Simulation summary

| crystal | symmetry | functional | density [g/cm³] | cohesive energy [eV/atom] |
|---|---|---|---|---|
| LaBe2H7 | P21 | r²SCAN | 2.68 | 3.09 |